Simulation summary

Within r2SCAN, ScInN2 [R-3m] (-4.5% uniaxial strain along [0001]) is found to have a lowest optical phonon at the zone centre (negative if imaginary) of 156.5 cm⁻¹.
tetragonal Rh-Cu-Al compound RhCuAl₄ [I422] (uniaxially strained by +1% along [001]) was studied in BLYP (remark: doubtful: the k-mesh, or the interpolation on it, may be too coarse), where its density of states within about 0.2 eV of the Fermi level equals 0.391 states/eV per atom.